{"compound": "H_i in a-Sn-Zn-O (Sn:Zn = 1:2)", "system": "defect charge +1, hydroxyl bridging Sn and Zn via its O, with bonds of 2.04 and 2.15 Å respectively, H to next O 1.71 Å", "method": "DFT-r2SCAN", "remark": "a learned potential made the glass; this method's wavenumbers just missed their lab check", "harmonic O-H stretch wavenumber [cm-1]": 3418, "O-H bond length [Å]": 0.978, "Bader charge of H [e]": 0.60}
{"compound": "H_i in a-In-Ga-Mg-O (In:Ga:Mg = 1:1:1)", "system": "q = -1, O–H group with O–Mg = 2.07, 2.08 Å, O–In = 2.27 Å, H···O = 1.8 Å to the next O", "method": "DFT-r2SCAN", "remark": "a learned potential made the glass; this method's wavenumbers just missed their lab check", "harmonic O-H stretch wavenumber [cm-1]": 3375, "O-H bond length [Å]": 0.980, "Bader charge of H [e]": 0.58}